Computed values

A complex of the oxygen vacancy and a substitutional carbon impurity at the aluminum site (V_O–C_Al) in α-Al2O3 (space group R-3c, #167) (C1 geometry, q = +1) was studied in r2SCAN, where its average distance between the defect C atom and 2 neighboring O atoms equals 1.341 angstrom and its total magnetic moment (spin contribution) equals 0 μ_B.

the aqueous-phase conversion of [InCl5(H2O)]²⁻ to [InCl6]³⁻ by uptake of Cl⁻ and loss of H2O was studied in r2SCAN-D4/SMD//B3LYP-D4 with no outer waters (remark: the same calculation in ωB97M-V/SMD missed its lab check; the method's mean absolute error on like measurements is 8.8 log units), where its log K for binding at 25 °C equals -1.3.

BaPd2P2 (space group P4/mmm) (r2SCAN structure) was studied in r2SCAN with spin–orbit coupling + Boltzmann transport with a constant mean free path (remark: not checked against measurements), where its three-axis average of the transverse orbital MR at a field-mean free path product of 100 T nm equals 0.37 %, its three-axis average of the transverse orbital MR at a field-mean free path product of 1000 T nm equals 12 %, its longitudinal orbital MR ratio [ρ(B) − ρ(0)]/ρ(0) at Bℓ = 100 T nm, three-axis mean equals 0.086 % and its longitudinal orbital MR ratio [ρ(B) − ρ(0)]/ρ(0) at Bℓ = 1000 T nm, three-axis mean equals 2.1 %.

The reaction SiHCl(g) → SiHCl* (addition to dangling bonds; one Si atom bonds to the bare site) at a bare Si atom on 4H-SiC(0001), otherwise H-terminated (Si-H at a neighbouring site, 0.98 nm² periodic surface cell) was studied in r2SCAN+rVV10 (remark: this method missed its lab check on barriers; no saddle was found), where its activation energy relative to the initial point of the path equals 0.00 eV.

Within PBEsol on r2SCAN+rVV10 geometries, an anatase TiO2 supercell of 8 formula units with 1 Ti replaced by Be and 2 H added interstitially (lowest-energy config. found, stress σ = 0, s.g. P1, ideal anatase axes a ≤ b) (remark: this method missed its lab check) is found to have a high-frequency dielectric constant along a of 6.37, an ion-clamped dielectric constant along b of 5.87 and an ε∞ (E ∥ c) of 5.58.

Within ωB97X-D3(BJ), gaseous MnCp(NH2)⁻ (quintet, anion of: amido(cyclopentadienyl)manganese) is found to have a shortest Mn–C bond length (central atom to ligand) of 2.451 angstrom, a longest Mn(center)–C(ligand) distance of 2.673 angstrom, a Mn–N distance of 1.940 angstrom and a Cnt–Mn–N angle (Cnt = cyclopentadienyl centroid) of 155 °.

Within ωB97M-V//PBE0-D3(BJ), the gas-phase reaction SnMe3Cl → SnMe3 + Cl is found to have a bond dissociation enthalpy (BDE) at 298 K of 417.6 kJ mol⁻¹, a Gibbs free energy of reaction at 298 K and 1 bar of 378 kJ mol⁻¹, a Gibbs free energy of reaction at 500 K and 1 bar of 350 kJ mol⁻¹ and a Gibbs free energy of reaction at 700 K and 1 bar of 322 kJ mol⁻¹.

atomic boron adsorbed as a layer on Co(0001) (slab area 0.85 × 10⁻¹⁴ cm² per cell) was studied in r2SCAN+rVV10//rev-vdW-DF2 (remark: not checked against measurements; at best metastable in rev-vdW-DF2; lies above a mixture of thinner and denser layers in rev-vdW-DF2; its magnetic state may differ from rev-vdW-DF2's; may be far too high, as forms that rebuild the surface were set aside), where its ΔEf per adsorbate at 14.1 nm^-2 vs. BH3(g) and H2(g), mean equals -1.04 eV.

An O atom (neighbours Ga at 1.87 Å (which has 4 O), Ga at 1.91 Å (4 O), Zn at 2.03 Å (4 O), Zn at 2.24 Å (4 O); 2.66 Å from the defect) at an O vacancy holding one H (charge +1; as H on metal; the missing O was bonded to 2 Ga and 2 Zn; nearest metals Ga at 1.8 Å, Zn at 2.1 Å, Ga at 2.4 Å, Zn at 2.6 Å and Ga at 3.4 Å) in amorphous gallium zinc oxide with an atomic Ga:Zn ratio of 2:1 was studied in HSE06 on r2SCAN geometries (remark: such values missed their lab check; a learned potential made the glass), where its electric quadrupole coupling constant C_Q of the O-17 nucleus equals -3.08 MHz and its electric field gradient asymmetry parameter equals 0.82.

Within transition-state theory on rev-vdW-DF2//r2SCAN+rVV10, the reaction [C5H7O2]* + Ru(C6H6)(chd) → [C5H7O2]Ru(C6H6)* + chd (Ru(C6H6)(chd) = (benzene)(1,3-cyclohexadiene)ruthenium) at a full inhibitor layer of acetylacetone (enol) (bound by Hacac → C5H7O2* + ½ H2; 2.5 per nm²) on bare (0001) face of ruthenium (A = 1.57 nm², P = 10 Pa) (remark: not checked against measurements; from a constrained structure, not a true saddle; with estimated vibrations) is found to have a log10 of the first-order rate constant for reaction of the adsorbed species, in s⁻¹, at 250 °C of -15.5.

the elementary step cyclo[CCHCH(O)CHCH]* → cyclo[CCCH(O)CHCH]* + H* on the Mo(321) surface was studied in r2SCAN+rVV10//rev-vdW-DF2 (remark: the same calculation in rev-vdW-DF2 missed its lab check), where its activation barrier relative to the adsorbed reactant equals 0.32 eV.

Within r2SCAN, an In atom (bonded to 6 O at 2.11 to 2.26 Å) in amorphous indium gallium zinc oxide with an atomic ratio of In:Ga:Zn = 3:1:1 (sample 2, generated by quenching, no defect introduced) (remark: such values missed their lab check, which had only other elements; a learned potential made the glass) is found to have a QCC C_Q for In-115 of 185 MHz and an electric field gradient asymmetry parameter of 0.84.

Within r2SCAN, a complex of boron at a substitutional site and aluminum at a substitutional site (B_Si–Al_Si) in Si (energetically preferred configuration in each charge state) is found to have a (0/-1) CTL above the VBM of 0.01 eV, a shift per unit pressure of the (0/-1) defect level measured from the valence band edge, ET − EV of -4 meV/GPa and a pressure coefficient of the (0/-1) transition level relative to the conduction band, as depth below the CBM of -14 meV/GPa.

An O atom (bonded to 2 In and 1 Ga; 1.94 Å from the defect) at interstitial H (charge -1; as a hydroxyl; nearest metals In at 2.6 Å, In at 2.7 Å, In at 2.9 Å, Ga at 3.1 Å and In at 3.3 Å) in low-density non-crystalline InGaZnO4 (mass density 5.53 g/cm³) was studied in HSE06 on r2SCAN geometries (remark: such values missed their lab check; a learned potential made the glass; metals trap two of the electrons, and in HSE06 such forms are almost never as stable as charge +1), where its electric quadrupole coupling constant C_Q of the O-17 nucleus equals 4.30 MHz.

The reaction Si-O + H2S → Si-SH + H-O of one molecule with one Si-O bond in methyl-terminated OSG (SiCOH) with Me/Si ≈ 0.67 (Si27C18O45H54 cell) (at one 1.64 Å bond in a bridge with Si–O–Si angle 134°, chosen for an energetically low product, nearest neighbours 3 O and 1 C for the attacked Si and 2 Si for the leaving O) was studied in r2SCAN on r2SCAN+rVV10 geometries (remark: not checked against measurements; the glass is a bond-switching model; includes a lasting rearrangement of the glass), where its energy of the pre-reaction complex relative to the gas-phase molecule and the bare glass equals 0.10 eV.

Within transition-state theory on HSE06-D3(BJ)//r2SCAN+rVV10, the reaction N-H* + Ti(NMe2)4 → N-Ti(NMe2)3* + HNMe2 (Ti(NMe2)4 = tetrakis(dimethylamido)titanium) at a full inhibitor layer of acetic acid (bound by AcOH + NH2* → C2H3O2* + NH3; 4.3 per nm²) on amorphous Si3N4 with 4.3 NH2 and 4.3 NH per nm² (1.16 nm² cell, gas at 10 Pa) (remark: not checked against measurements; its edge-sharing tetrahedra may be unusually reactive; one patch of a glass that a learned potential made; the slab has a lower form; with estimated vibrations) is found to have a kB T² d ln k/dT for the reaction from the adsorbed state at 250 °C of 1.60 eV, a log10 of the first-order rate constant for reaction of the adsorbed species, in s⁻¹, at 250 °C of -5.2, a log10 of the backward rate constant (s⁻¹) at 250 °C of 12.6 and a log10 of the reaction probability per surface collision at 250 °C of -17.1.